First-principles data

r2SCAN+U run on Sr4FeSnO8 (P4/mmm) finished: saturation magnetisation μ_0M_s = 0.24 T, electron spin polarisation at εF = 100 %
r²SCAN run on Rh₂CoGa (#123) finished: elastic stiffness constant C11 = 354 GPa, elastic stiffness constant C12 = 120 GPa, elastic stiffness constant C13 = 176 GPa, elastic stiffness constant C33 = 291 GPa, elastic stiffness constant C44 = 119 GPa, elastic stiffness constant C66 = 49.0 GPa
r²SCAN run on urusovite CuAlO(AsO₄) finished: elastic stiffness constant C44 = 32.9 GPa, elastic stiffness constant C55 = 34.7 GPa, elastic stiffness constant C66 = 44.2 GPa, elastic stiffness constant C15 = 7.4 GPa, elastic stiffness constant C25 = -14.2 GPa, elastic stiffness constant C35 = 10.5 GPa
r2SCAN+U run on Cu₄O(SeO₃)₃ (#2) finished: Se–O nearest-neighbor distance = 1.67 Å, Cu–O nearest-neighbor distance = 1.92 Å
r²SCAN run on La₅TaN₆ (#12) (remark: metallic, and in good metals electrons carry most of the heat) finished: K/G = 1.93, longitudinal wave velocity = 5.55 km s⁻¹, transverse sound velocity = 3.07 km s⁻¹, average acoustic velocity = 3.42 km s⁻¹, characteristic Debye temperature Θ = 400 K, theoretical minimum κL = 1.0 W/m·K
r²SCAN run on Ni₇CuZn₄ (#2) finished: Fermi-level density of states = 0.72 per eV per atom
r2SCAN+rVV10 run on K₆InS₄Cl (#186) finished: calculated bandgap energy = 3.3 eV
r2SCAN+U run on CsCaPuF6 (Imma) finished: formation energy from the elements = -3.8 eV atom⁻¹
r2SCAN+rVV10 shifted to the HSE06 gap run on CsNaCdS₂ (#119) finished: refractive index extrapolated to infinite wavelength = 2.09, electronic part of the relative permittivity (εel) = 4.36, refractive index at 589 nm = 2.20, birefringence Δn at long wavelengths = 0.040, birefringence Δn at 589 nm = 0.042, νd = 11
r²SCAN run on Ta₄GeB₂As (#187) finished: average interband contribution to Im(ε) in the 800–2500 nm range = 28
r2SCAN+U+rVV10 shifted to the HSE06 gap run on KBaFe₂Br₈ (#1) finished: calculated optical absorption onset relative to Eg = 0.91 eV, energy at which direct absorption first reaches 10 per micrometre = 3.24 eV, optical absorption coefficient for vertical transitions at a wavelength of 589 nm = 0.00 per μm, ideal solar cell efficiency η (thickness L = 0.5 μm, direct absorption) = 6.2 %
r²SCAN run on SrTcF6 (R-3m) finished: average electron effective mass = 9.70 m_e
r²SCAN run on Ca₂Pt₂In₃Ga (#8) finished: ε1 at 633 nm = -2.7, ε2 at 633 nm = 16
r2SCAN+rVV10 run on NH₄TlCl₄ (#88) finished: B0 = 17 GPa
r²SCAN run on Lu₃TaO₇ (#2) finished: conduction-band effective mass at 8° from [011] = 1.1 m_e, conduction-band effective mass at 17° from [01−1] = 2.5 m_e
r2SCAN+U run on CaCoTeO₆ (#5) finished: energy above the convex hull = 7 meV/atom, density = 4.87 g/cc, ΔHf (incl. SOC) = -1.699 eV atom⁻¹
r2SCAN+rVV10 run on C12H16Cl2MnN2O3 (P-1) finished: energy above the convex hull = 185 meV/atom, E_coh per atom = 4.66 eV atom⁻¹, density = 1.62 g/cc
r²SCAN run on MnPd₉Al₂ (#123) finished: saturation magnetisation μ_0M_s = 0.29 T, electron spin polarisation at εF = 0.0 %
r2SCAN+rVV10 run on C₈H₈BrN₃O₂S (#2) finished: formation energy from the elements = -0.2 eV atom⁻¹
r²SCAN run on Sr₃Zn₄Ga₂ (#12) finished: plasma frequency = 3.77 eV, Fermi velocity vF (rms) = 4.89 ×10⁵ m/s, product of resistivity and mean free path = 18.3 ×10⁻¹⁶ Ω m², ωp,min = 3.07 eV, maximum plasma frequency = 4.40 eV, ρ0λ along the best axis = 13.8 ×10⁻¹⁶ Ω m²
r2SCAN+SOC run on C₃H₃AgN₂O₃S (#14) finished: hole-band spin splitting = 0.00 meV, spin-splitting parameter α of the valence band = 0.00 eV Å, conduction band spin-splitting energy = 0.00 meV, SOC-induced spin-splitting parameter α (conduction band) = 0.00 eV Å
r²SCAN run on λ-neodymium orthoborate finished: K/G = 2.12, longitudinal wave velocity = 5.92 km s⁻¹, transverse sound velocity = 3.18 km s⁻¹, average acoustic velocity = 3.56 km s⁻¹, characteristic Debye temperature Θ = 466 K, theoretical minimum κL = 1.3 W/m·K
r²SCAN run on Nb₆NiC₄ (#63) finished: unscreened free-electron (Drude) plasma energy = 2.53 eV, lowest of the three principal unscreened plasma energies = 2.03 eV, lowest volume plasmon energy Ep = 21.87 eV, solar absorptance αs (opaque) = 43 %, visible light transmission (VLT) through a 10 nm film = 23 %, width of the hyperbolic region = 0.00 eV
r²SCAN run on Ti5FeIr4 (P4/mmm) finished: average interband contribution to Im(ε) in the 800–2500 nm range = 31